Calculated properties

formula & space group & system & method & remark & result \\
\hline
AlGa (100) surface & Aem2 & 18.3 Å thick layer & PBE & - & γ_surf 0.7 J/m2 \\
MgO & - & As-on-O substitution, 1 in every 16 substituted & PBEsol & - & net spin magnetic moment per cell 0.999 μB; largest on-site spin moment 0.316 μB \\
BiRuO3 & R3c & (11-20) surface, 5.8 Å film & PBE & - & γ_surf 0.7 J/m2 \\
Ag3Fe & Pm-3m & - & PBE & not the ground state & density of electronic states g(E) within roughly 0.4 eV on either side of the Fermi level 1.192 states/eV per atom; DOS spin polarization near EF -75.62 %; largest on-site spin moment 2.951 μB \\